Simulation summary

r2SCAN predicts that ordered Si₀.₅Ge₀.₅O₂ in I4̄, No. 82 has an elastic constant C33 of 73.07 GPa, an elastic constant C44 of 24.88 GPa, a longitudinal speed of sound in a polycrystal of 4.580 km/s, a transverse speed of sound in a polycrystal of 2.945 km/s and an elastic Debye temperature of 387.6 K.
LDA gives C₁₂H₄F₄At₂O₂ in P1̄, No. 2 (remark: doubtful: it includes the strain energy of another functional's geometry) a formation energy of -0.37 eV/atom.